DFT results

1. Re2N (space group P63/mmc), compare: mixture: BEEF-vdW against the same mixture relaxed again E(compound) − E(competing-phase mixture) in BEEF-vdW 91 meV atom⁻¹